DFT results

When solid Al(CH2tBu)2(acac) (CH2tBu has SMILES CC(C)(C)[CH2-]) (P1̄ molecular solid, 2 f.u. in each primitive cell, hypothetical packing borrowed from the analogous indium compound) is calculated with r2SCAN-D4//rev-vdW-DF2 (remark: the same calculation in rev-vdW-DF2 missed its lab check on differences between like compounds), the static sublimation energy without vibrational contributions is 99.1 kJ/mol, the estimated sublimation enthalpy ΔH_sub at 298 K (static ΔE_sub − 2RT) is 94.1 kJ/mol and the D4 dispersion correction to the static sublimation energy is 66.4 kJ/mol.